r²SCAN run on RhNiAl2 (P4/mmm), Pt_{Rh} center (next to 8 Al and 6 Ni), Pt doping level: 16.7% finished: density of states within about 0.4 eV of the Fermi level = 0.502 states/eV per atom
r²SCAN run on TiMnFe2Ir2Al2 (P-4m2), Ga_{Fe} center, 1 out of 8 (remark: doubtful) finished: density of states within about 0.4 eV of the Fermi level = 0.471 states/eV per atom, spin polarisation near the Fermi level = 30.27 %, net spin moment of the cell = 14.21 μB, largest spin moment on one atom = 3.444 μB